| Crystal | System | Theory | Remark | Result |
|---|---|---|---|---|
| melt-quenched amorphous InGaZnO4 (quench rate 3 K/ps) | Zn atom (bonded to 3 O; to 4 O without the defect; 1.76 Å from the defect) at an O vacancy (charge 0; the missing O was bonded to 2 In, 1 Ga and 1 Zn; nearest metals Ga at 1.5 Å, Zn at 1.8 Å, In at 2.0 Å, In at 2.5 Å and Zn at 3.3 Å) | r2SCAN | such values missed their lab check; a learned potential made the glass | ⁶⁷Zn NMR quadrupolar coupling parameter C_Q 20.2 MHz; electric field gradient asymmetry parameter 0.79 |
| amorphous multicomponent oxide with In, Ga and Zn cations in a mole ratio of 1:3:6 | Zn atom (bonded to 3 O and 1 H; to 4 O without the defect; 1.69 Å from the defect) at interstitial H (charge -1; as H on metal; nearest metals Zn at 1.6 Å, Zn at 1.7 Å, Ga at 2.3 Å, Zn at 2.9 Å and Zn at 3.0 Å) | r2SCAN | such values missed their lab check; a learned potential made the glass; usually not the lowest form at this charge; the sign means little, as η is near 1 | ⁶⁷Zn NMR quadrupolar coupling parameter C_Q 18.7 MHz; electric field gradient asymmetry parameter 0.96 |
| amorphous In-Ga-Zn oxide (In:Ga:Zn = 1:1:4) | Zn atom (bonded to 5 O; to 4 O without the defect; 3.55 Å from the defect) at an O vacancy (charge +2; the missing O was bonded to 1 Ga and 3 Zn; nearest metals Zn at 2.2 Å, Zn at 2.4 Å, Ga at 2.4 Å, Zn at 2.6 Å and Ga at 3.1 Å) | HSE06 on r2SCAN geometries | such values missed their lab check; a learned potential made the glass | ⁶⁷Zn NMR quadrupolar coupling parameter C_Q -39.5 MHz |
| amorphous indium-zinc oxide (1:3 In:Zn) | Zn atom (bonded to 4 O; 3.28 Å from the defect) at an O vacancy (charge +2; the missing O was bonded to 2 In and 2 Zn; nearest metals In at 1.6 Å, Zn at 2.8 Å, In at 2.8 Å, Zn at 3.2 Å and Zn at 3.2 Å) | LAK on r2SCAN geometries | such values missed their lab check; a learned potential made the glass; includes a lasting rearrangement of the glass | ⁶⁷Zn NMR quadrupolar coupling parameter C_Q -24.6 MHz |